Compound	Case	Method	Remark	Result
amorphous-phase InGaZnO₄	Ga atom (neighbours O at 1.89, 1.90, 1.98 and 2.08 Å; H at 1.69 Å; nearest metal Ga at 3.09 Å; 1.69 Å from the defect) at an O vacancy holding two H (charge +2; as one H on metal and a hydroxyl; the missing O was bonded to 1 In and 2 Ga; nearest metals Ga at 1.9 Å, Ga at 2.1 Å, In at 2.3 Å, Zn at 2.9 Å and Zn at 3.1 Å)	HSE06 on r2SCAN geometries	such values missed their lab check; a learned potential made the glass; includes a lasting rearrangement of the glass	C_Q (e²qQ/h) of ⁷¹Ga 23.7 MHz; EFG tensor asymmetry 0.54
In-Ga-Zn oxide (amorphous, 1:1:2 metal atomic ratio)	Ga atom (bonded to 4 O; 3.96 Å from the defect) (the lower in coupling of 2 such) at an O vacancy holding two H (charge 0; as two H on metals; the missing O was bonded to 3 In and 1 Zn; nearest metals In at 2.1 Å, Zn at 2.3 Å, In at 2.5 Å, In at 2.6 Å and Zn at 3.4 Å)	r2SCAN	such values missed their lab check; a learned potential made the glass; includes a lasting rearrangement of the glass	C_Q (e²qQ/h) of ⁷¹Ga -15.0 MHz; EFG tensor asymmetry 0.60
In-Ga-O in the amorphous phase (In:Ga at. ratio 1:5)	Ga atom (bonded to 5 O at 1.83 to 2.04 Å), sample 2, generated by quenching, no defect introduced	LAK on r2SCAN geometries	such values missed their lab check; a learned potential made the glass	C_Q (e²qQ/h) of ⁷¹Ga -17.8 MHz
In-Ga-O in the amorphous phase (In:Ga at. ratio 1:1)	Ga atom (bonded to 4 O; 3.73 Å from the defect) at interstitial H (charge -1; as H on metal; nearest metals Ga at 1.6 Å, In at 1.8 Å, Ga at 3.3 Å, In at 3.3 Å and In at 3.5 Å)	r2SCAN	such values missed their lab check; a learned potential made the glass; usually not the lowest form at this charge; includes a lasting rearrangement of the glass	C_Q (e²qQ/h) of ⁷¹Ga -13.5 MHz; EFG tensor asymmetry 0.36
In-Ga-Zn oxide (amorphous, 1:3:2 metal atomic ratio)	Ga atom (bonded to 4 O; 3.13 Å from the defect) at interstitial H (charge -1; as a hydroxyl; nearest metals Ga at 2.4 Å, Zn at 2.6 Å, In at 3.0 Å, Ga at 3.1 Å and Zn at 3.3 Å)	LAK on r2SCAN geometries	such values missed their lab check; a learned potential made the glass; metals trap two of the electrons, and in HSE06 such forms are almost never as stable as charge +1; includes a lasting rearrangement of the glass	C_Q (e²qQ/h) of ⁷¹Ga 9.7 MHz
amorphous-phase Ga₂O₃	Ga atom (bonded to 5 O; 3.45 Å from the defect) at an O vacancy holding two H (charge +2; as one H on metal and a hydroxyl; the missing O was bonded to 3 Ga; nearest metals Ga at 1.8 Å, Ga at 1.9 Å, Ga at 2.4 Å, Ga at 3.1 Å and Ga at 3.5 Å)	LAK on r2SCAN geometries	such values missed their lab check; a learned potential made the glass; the sign means little, as η is near 1	C_Q (e²qQ/h) of ⁷¹Ga -16.1 MHz
Ga-Zn-O in the amorphous phase (Ga:Zn at. ratio 2:1)	Ga atom (bonded to 4 O at 1.81 to 1.91 Å) (the lower in coupling of 2 such), sample 2, generated by quenching, no defect introduced	HSE06 on r2SCAN geometries	such values missed their lab check; a learned potential made the glass	C_Q (e²qQ/h) of ⁷¹Ga -19.2 MHz
In-Ga-Zn oxide (amorphous, 1:2:1 metal atomic ratio)	Ga atom (bonded to 4 O; 3.56 Å from the defect) at interstitial H (charge -1; as a hydroxyl; nearest metals Ga at 2.5 Å, Ga at 2.6 Å, Ga at 2.9 Å, Ga at 3.0 Å and Zn at 3.2 Å)	HSE06 on r2SCAN geometries	such values missed their lab check; a learned potential made the glass; metals trap two of the electrons, and in HSE06 such forms are almost never as stable as charge +1	C_Q (e²qQ/h) of ⁷¹Ga 14.9 MHz
In-Ga-Zn oxide (amorphous, 2:2:1 metal atomic ratio)	Ga atom (bonded to 4 O; 2.84 Å from the defect) at interstitial H (charge +1; as a hydroxyl; nearest metals Ga at 2.4 Å, Zn at 2.6 Å, In at 2.7 Å, Ga at 2.8 Å and In at 2.9 Å)	LAK on r2SCAN geometries	such values missed their lab check; a learned potential made the glass	C_Q (e²qQ/h) of ⁷¹Ga 23.2 MHz
Ga-Zn-O in the amorphous phase (Ga:Zn at. ratio 5:1)	Ga atom (with a share of the trapped electrons; neighbours O at 1.92, 2.07 and 2.16 Å; H at 1.70 Å; nearest metal Ga at 2.54 Å; 1.17 Å from the defect) at an O vacancy holding one H (charge -1; as H on metal; the missing O was bonded to 2 Ga and 1 Zn; nearest metals Ga at 1.2 Å, Ga at 1.8 Å, Zn at 2.5 Å, Ga at 3.3 Å and Ga at 3.3 Å)	HSE06 on r2SCAN geometries	such values missed their lab check; a learned potential made the glass; metals trap two of the electrons, and in HSE06 such forms are almost never as stable as charge +1; the sign means little, as η is near 1	C_Q (e²qQ/h) of ⁷¹Ga 22.5 MHz; EFG tensor asymmetry 0.90
In-Ga-Zn oxide (amorphous, 2:1:3 metal atomic ratio)	Ga atom (neighbours O at 1.86, 1.89, 1.89 and 1.93 Å; H at 1.82 Å; nearest metal Zn at 2.87 Å; 1.82 Å from the defect) at an O vacancy holding two H (charge +2; as one H on metal and a hydroxyl; the missing O was bonded to 1 In and 3 Zn; nearest metals Zn at 1.7 Å, Zn at 2.2 Å, Zn at 2.2 Å, In at 2.5 Å and Zn at 3.0 Å)	HSE06 on r2SCAN geometries	such values missed their lab check; a learned potential made the glass	C_Q (e²qQ/h) of ⁷¹Ga -10.1 MHz; EFG tensor asymmetry 0.53
In-Ga-Zn oxide (amorphous, 5:1:3 metal atomic ratio)	Ga atom (bonded to 5 O; 3.91 Å from the defect) at an O vacancy holding one H (charge +1; as H on metal; the missing O was bonded to 3 In and 1 Zn; nearest metals In at 1.9 Å, In at 2.5 Å, In at 2.5 Å, Zn at 2.6 Å and In at 3.3 Å)	r2SCAN	such values missed their lab check; a learned potential made the glass; includes a lasting rearrangement of the glass	C_Q (e²qQ/h) of ⁷¹Ga -15.4 MHz; EFG tensor asymmetry 0.51
amorphous In-Ga-Zn oxide (In:Ga:Zn = 3:1:1)	Ga atom (bonded to 4 O at 1.79 to 1.90 Å) (the lower in coupling of 2 such), defect-free, quenched sample 4	HSE06 on r2SCAN geometries	such values missed their lab check; a learned potential made the glass	C_Q (e²qQ/h) of ⁷¹Ga 18.3 MHz
Ga-Zn-O in the amorphous phase (Ga:Zn at. ratio 1:2)	Ga atom (bonded to 4 O; 2.95 Å from the defect) at an O vacancy (charge 0; the missing O was bonded to 4 Zn; nearest metals Zn at 1.5 Å, Zn at 1.5 Å, Zn at 1.8 Å, Ga at 2.9 Å and Zn at 3.0 Å)	LAK on r2SCAN geometries	such values missed their lab check; a learned potential made the glass	C_Q (e²qQ/h) of ⁷¹Ga -10.7 MHz